| compound | system | theory | remark | result |
|---|---|---|---|---|
| gas-phase reaction Zr(NMe2)4 + HF → ZrF(NMe2)3 + HNMe2 | - | ωB97M-V//PBE0-D3(BJ) | not checked against measurements; the reactants first form a complex; the barrier from the reactants' complex may be much higher | activation enthalpy at 298 K (one step, from separated reactants) -50.7 kJ/mol; Gibbs energy of activation at 298 K and 1 bar (one step, from separated reactants) -5 kJ/mol; Gibbs energy of activation at 500 K and 1 bar (one step, from separated reactants) 25 kJ/mol; Gibbs energy of activation at 700 K and 1 bar (one step, from separated reactants) 56 kJ/mol |
| gas-phase reaction CH3N(CH3)CH2CH2NCH2 → HN(CH3)2 + CH2CHNCH2 | - | ωB97M-V//PBE0-D3(BJ) | this method missed its lab check on main-group barriers | activation enthalpy at 298 K (one step) 227.6 kJ/mol |
| the gas-phase reaction Ir(EtCp)(cod) + HF → IrF(cod) + EtCpH | cod: 1,5-cyclooctadiene | PBE0-D3(BJ) | not checked against measurements; the saddle lies below the separated products; the barrier from the reactants' complex may be much higher | activation enthalpy at 298 K (one step, from separated reactants) 95.8 kJ/mol; activation entropy at 298 K and 1 bar (one step, from separated reactants) -143 J/(mol K) |
| gas-phase abstraction Rh(EtCp)(chd) + H → Rh(cyclo[C(CHCH3)CHCHCHCH])(chd) + H2 | chd: 1,3-cyclohexadiene | PBE0-D3(BJ)//ωB97X-D3(BJ) | the same calculation in ωB97M-V missed its lab check on activation energies | activation enthalpy at 298 K (from separated reactants, doublet path) 1.4 kJ/mol |
| gas-phase reaction Mn(EtCp)2 + H2O → Mn(EtCp)(OH) + EtCpH | - | PBE0-D3(BJ) | not checked against measurements; a ground state's spin is unsure; the products need a change of spin; the barrier from the reactants' complex may be much higher | activation enthalpy at 298 K (one step, from separated reactants) 144.8 kJ/mol; activation entropy at 298 K and 1 bar (one step, from separated reactants) -139 J/(mol K) |
| gas-phase abstraction Ru(Me-amd)2(CO)2 + H → Ru(CH3NC(CH2)NCH3)(Me-amd)(CO)2 + H2 | Me-amd: N,N'-dimethylacetamidinate | PBE0-D3(BJ)//ωB97X-D3(BJ) | the same calculation in ωB97M-V missed its lab check on activation energies | activation enthalpy at 298 K (from separated reactants, doublet path) 16.3 kJ/mol |
| gas-phase reaction SiH4 → SiH2 + H2 | - | r2SCAN-D4//PBE0-D3(BJ) | the same calculation in ωB97M-V missed its lab check; the saddle lies below the separated products | activation enthalpy at 298 K (one step) 218.6 kJ/mol |
| the gas-phase addition WOCl4 + SiH4 → WH(SiH3O)Cl4 | - | r2SCAN-D4//ωB97X-D3(BJ) | not checked against measurements | activation enthalpy at 298 K (from separated reactants, singlet path) 90.9 kJ/mol |
| gas-phase reaction Zr(CH3O)(MeCp)2(CH3) → Zr(cyclo[C(CH2)CHCHCHCH])(MeCp)(CH3) + CH3OH | - | optB88-vdW//PBE0-D3(BJ) | the same calculation in ωB97M-V missed its lab check on main-group barriers; the saddle lies below the separated products | activation enthalpy at 298 K (one step) 175.1 kJ/mol |
| gas-phase reaction SiI3OH → SiI2O + HI | - | optB88-vdW//PBE0-D3(BJ) | the same calculation in ωB97M-V missed its lab check on main-group barriers; the saddle lies below the separated products | activation enthalpy at 298 K (one step) 190.0 kJ/mol |
| gas-phase ligand exchange via proton transfer NbCl5 + (CH3)3CNH2 → Nb((CH3)3CNH)Cl4 + HCl | - | r2SCAN-D4//ωB97X-D3(BJ) | the same calculation in ωB97M-V missed its lab check on activation energies | activation enthalpy at 298 K (from separated reactants, singlet path) 25.9 kJ/mol |
| protolytic elimination of H2 from SiH2I2 + HCOOH to form SiHI2OCHO in the gas phase | - | PBE0-D3(BJ)//ωB97X-D3(BJ) | the same calculation in ωB97M-V missed its lab check on activation energies | activation enthalpy at 298 K (from separated reactants, singlet path) 74.4 kJ/mol |
| protolytic elimination of HF from TiF4 + HI to form TiF3I in the gas phase | - | CCSD(T)//ωB97X-D3(BJ) | the same calculation in ωB97M-V missed its lab check on activation energies; its basis overbinds saddles with such heavy atoms, so the barrier is probably too low | activation enthalpy at 298 K (from separated reactants, singlet path) 61.9 kJ/mol |
| gas-phase reaction TeH(NHMe) → Te + MeNH2 | - | ωB97M-V//PBE0-D3(BJ) | not checked against measurements; the products need a change of spin | activation enthalpy at 298 K (one step) 150.1 kJ/mol; Gibbs energy of activation at 298 K and 1 bar (one step) 151 kJ/mol; Gibbs energy of activation at 500 K and 1 bar (one step) 152 kJ/mol; Gibbs energy of activation at 700 K and 1 bar (one step) 153 kJ/mol |
| the gas-phase reaction Ga(NEtMe)3 + HF → GaF(NEtMe)2 + HNEtMe | - | r2SCAN-D4//PBE0-D3(BJ) | not checked against measurements; the reactants first form a complex; the barrier from the reactants' complex may be much higher | activation enthalpy at 298 K (one step, from separated reactants) -57.4 kJ/mol |
| the gas-phase reaction Si(nPr)(NMe2)3 → SiH(NMe2)3 + propene | - | r2SCAN-D4//PBE0-D3(BJ) | not checked against measurements | activation enthalpy at 298 K (one step) 320.1 kJ/mol |
| gas-phase reaction B(NEt2)3 → B(NHEt)(NEt2)2 + C2H4 | - | ωB97M-V//PBE0-D3(BJ) | not checked against measurements | activation enthalpy at 298 K (one step) 293.0 kJ/mol; Gibbs energy of activation at 298 K and 1 bar (one step) 292 kJ/mol; Gibbs energy of activation at 500 K and 1 bar (one step) 290 kJ/mol; Gibbs energy of activation at 700 K and 1 bar (one step) 287 kJ/mol |
| gas-phase reaction TaEt5 + H2O → TaEt4(OH) + C2H6 | - | r2SCAN-D4//PBE0-D3(BJ) | not checked against measurements; the barrier from the reactants' complex may be much higher | activation enthalpy at 298 K (one step, from separated reactants) 4.8 kJ/mol |
| gas-phase reaction SiH2Cl2 + H2O → SiH2Cl(OH) + HCl | - | r2SCAN-D4//PBE0-D3(BJ) | not checked against measurements; the barrier from the reactants' complex may be much higher | activation enthalpy at 298 K (one step, from separated reactants) 46.0 kJ/mol |
| gas-phase reaction GaCl2(NiPr2) → GaCl2(NHiPr) + propene | - | ωB97M(2)//PBE0-D3(BJ) | not checked against measurements | activation enthalpy at 298 K (one step) 296.5 kJ/mol |
| the gas-phase reaction SiMe3(NC4H8) + NH3 → SiMe2(NH2)(NC4H8) + CH4 | NC4H8: pyrrolidino | r2SCAN-D4//PBE0-D3(BJ) | not checked against measurements; the barrier from the reactants' complex may be much higher | activation enthalpy at 298 K (one step, from separated reactants) 194.6 kJ/mol |
| gas-phase reaction ZrCp2Cl2 + NH3 → ZrCpCl2(NH2) + CpH | - | PBE0-D3(BJ) | not checked against measurements; the barrier from the reactants' complex may be much higher | activation enthalpy at 298 K (one step, from separated reactants) 129.3 kJ/mol; activation entropy at 298 K and 1 bar (one step, from separated reactants) -145 J/(mol K) |
| the gas-phase reaction AlH2(Me-amd) → AlH(CH3NC(CH2)NCH3) + H2 | Me-amd: N,N'-dimethylacetamidinate | RPBE//PBE0-D3(BJ) | the same calculation in ωB97M-V missed its lab check on main-group barriers | activation enthalpy at 298 K (one step) 200.1 kJ/mol |
| gas-phase reaction HfCp2(NMe2)2 → HfCp2H(NMe2) + MeN=CH2 | - | CCSD(T)//PBE0-D3(BJ) | not checked against measurements | activation enthalpy at 298 K (one step) 217.4 kJ/mol |